Simulation summary

| compound | space group | system | theory | remark | result |
|---|---|---|---|---|---|
| Al6PAs2Sb3 | P3m1 | neutral Sb vacancy (site 2 of 3), 48-atom cell | r²SCAN | doubtful | total magnetization of the cell 1.028 μ_B |
| trisodium oxybromide | Pm-3m | S substitutional on Br, doped with 25% sulfur | GGA-PBE | - | total magnetization of the cell 0.999 μ_B; maximum local spin moment 0.190 μ_B |